Simulation summary

Q: What does PBEsol on r²SCAN geometries give for Ta in solid solution in HfN [Fm$\bar{3}$m] (rich limits from the elemental reference phases or the onset of spontaneous vacancy formation, neglecting secondary compound phases) (remark: not checked against measurements)?
A: The equilibrium interstitial diffusion activation energy Q in the Hf-rich limit, measured from its lowest-energy site is 12.07 eV and the equilibrium interstitial diffusion activation energy Q in the N-rich limit, measured from its lowest-energy site is 13.96 eV.